DFT results

epsilon-TiH2 (space group No. 139)
functional: r2SCAN meta-GGA
permittivity at 633 nm (ε1): -3.0
permittivity at 633 nm (ε2): 18